Simulation summary

Within HSE06, hexagonal Al1 Ga1 Mg4 Pd2 in P-6m2, No. 187 is found to have a near-Fermi-level density of states (DOS, window half-width ≈ 0.2 eV) of 0.254 states/eV per atom.
tetragonal Mo1 Pd4 W1 in P4/mmm, No. 123 was studied in r2SCAN, where its near-Fermi-level density of states (DOS, window half-width ≈ 0.2 eV) equals 0.715 states/eV per atom, its Drude plasma energy ħω_p averaged over directions equals 6.659 eV, its intraband plasma frequency ω_p (E ∥ ab) equals 7.252 eV, its Drude plasma frequency for light polarized along c equals 5.277 eV, its directionally averaged resistivity–mean free path product equals 6.966 10⁻¹⁶ Ω m² and its basal-plane resistivity scaling figure of merit (ρ_0λ) equals 5.849 10⁻¹⁶ Ω m².
hexagonal MgB₂ was studied in WC, where its near-Fermi-level density of states (DOS, window half-width ≈ 0.2 eV) equals 0.233 states/eV per atom and its Fermi-surface average of v_F equals 8.446 10⁵ m/s.
tetragonal P1 Tl1 in I4/m, No. 87 (at p = 1 GPa) was studied in LDA, where its near-Fermi-level density of states (DOS, window half-width ≈ 0.2 eV) equals 0.323 states/eV per atom.
hexagonal Ag1 Te2 Ti6 in P-62m, No. 189 was studied in r2SCAN (remark: doubtful: the average over energy may be far from the value at the Fermi level itself, and can even change the other way), where its near-Fermi-level density of states (DOS, window half-width ≈ 0.2 eV) equals 0.661 states/eV per atom.
PtSi in C2/m was studied in LDA (VWN), where its near-Fermi-level density of states (DOS, window half-width ≈ 0.2 eV) equals 0.294 states/eV per atom and its Fermi-surface average of v_F equals 10.58 10⁵ m/s.
Within vdW-DF-C09, hexagonal Mo1 N1 in P6₃/mmc, No. 194 is found to have a near-Fermi-level density of states (DOS, window half-width ≈ 0.2 eV) of 0.390 states/eV per atom.
Within LDA, tetragonal Cu2 Pb1 Te4 Zn1 in I-42m, No. 121 (using the Cu₂ZnGeTe₄ cell parameters) is found to have a near-Fermi-level density of states (DOS, window half-width ≈ 0.2 eV) of 0.256 states/eV per atom.
Within SCAN, hexagonal Ge1 Zr1 in P6₃/mmc, No. 194 is found to have a near-Fermi-level density of states (DOS, window half-width ≈ 0.2 eV) of 0.332 states/eV per atom, a Fermi-surface average of v_F of 4.990 10⁵ m/s and a total energy with respect to the Fm-3m structure of 185.3 meV/atom.
Within LDA, orthorhombic Al1 Ni1 Ru2 in Pmm2, No. 25 is found to have a near-Fermi-level density of states (DOS, window half-width ≈ 0.2 eV) of 0.661 states/eV per atom and a Fermi-surface average of v_F of 3.280 10⁵ m/s.
GeSn in Pmna was studied in PBEsol, where its near-Fermi-level density of states (DOS, window half-width ≈ 0.2 eV) equals 0.107 states/eV per atom.
Mn2CdGe in I4mm was studied in r2SCAN (remark: doubtful: the cells may be in different spin or electronic states, so their differences needn't come from the stated change), where its near-Fermi-level density of states (DOS, window half-width ≈ 0.2 eV) equals 0.523 states/eV per atom and its Fermi-surface average of v_F equals 2.403 10⁵ m/s.
trigonal In3 Ir2 in P-3m1, No. 164 was studied in r2SCAN, where its near-Fermi-level density of states (DOS, window half-width ≈ 0.2 eV) equals 0.570 states/eV per atom.
trigonal Ca1 Co2 Pb2 Sc1 in P-3m1, No. 164 was studied in LDA, where its near-Fermi-level density of states (DOS, window half-width ≈ 0.2 eV) equals 0.659 states/eV per atom.
Within PBEsol, trigonal Pd1 Te2 in P-3m1, No. 164 (uniaxially strained by -2.25% along [0001]) is found to have a near-Fermi-level density of states (DOS, window half-width ≈ 0.2 eV) of 0.488 states/eV per atom, a Fermi-surface average of v_F of 6.694 10⁵ m/s, a strain energy of 2.177 meV/atom and an axial stress under uniaxial loading (tensile positive) of -1.258 GPa.
Within WC, monoclinic As2 W1 in C2/m, No. 12 (ε_biax = +2.4% in the (010) plane) is found to have a near-Fermi-level density of states (DOS, window half-width ≈ 0.2 eV) of 0.436 states/eV per atom.
Within r2SCAN, Ta3Ru2In3 in P-62m is found to have a near-Fermi-level density of states (DOS, window half-width ≈ 0.2 eV) of 0.397 states/eV per atom.
cubic Ir1 Nb1 Ta1 Ti1 in F-43m, No. 216 (ε_biax = -0.5% in the (001) plane) was studied in PBEsol, where its near-Fermi-level density of states (DOS, window half-width ≈ 0.2 eV) equals 0.728 states/eV per atom, its Fermi-surface average of v_F equals 3.736 10⁵ m/s, its strain energy equals 0.932 meV/atom and its mean in-plane stress (negative in compression) equals -1.988 GPa.
tetragonal Ag1 Mg2 Sc1 in P4mm, No. 99 (using the Mg₂ScCu cell parameters) was studied in WC, where its near-Fermi-level density of states (DOS, window half-width ≈ 0.2 eV) equals 0.658 states/eV per atom and its Fermi-surface average of v_F equals 4.983 10⁵ m/s.
trigonal Mo2 Ni1 Ru3 in P3m1, No. 156 was studied in HISS, where its near-Fermi-level density of states (DOS, window half-width ≈ 0.2 eV) equals 0.713 states/eV per atom.
Hf₂PbC MAX phase (ε_biax = -0.75% in the (0001) plane) was studied in PBEsol, where its near-Fermi-level density of states (DOS, window half-width ≈ 0.2 eV) equals 0.404 states/eV per atom, its strain energy equals 1.779 meV/atom and its mean in-plane stress (negative in compression) equals -2.062 GPa.
Within r2SCAN, hexagonal Ba1 Ga1 Zn1 in P6₃/mmc, No. 194 is found to have a near-Fermi-level density of states (DOS, window half-width ≈ 0.2 eV) of 0.789 states/eV per atom, a Drude plasma energy ħω_p averaged over directions of 4.507 eV, an intraband plasma frequency ω_p (E ∥ ab) of 5.334 eV, a Drude plasma frequency for light polarized along c of 2.006 eV, a directionally averaged resistivity–mean free path product of 14.70 10⁻¹⁶ Ω m² and a basal-plane resistivity scaling figure of merit (ρ_0λ) of 11.04 10⁻¹⁶ Ω m².
cubic Li1 Mg1 Pt1 Sb1 in F-43m, No. 216 was studied in PBEsol, where its near-Fermi-level density of states (DOS, window half-width ≈ 0.2 eV) equals 0.123 states/eV per atom.
Within HISS, hexagonal C1 Se1 Ti1 Zr1 in P-6m2, No. 187 is found to have a near-Fermi-level density of states (DOS, window half-width ≈ 0.2 eV) of 0.199 states/eV per atom.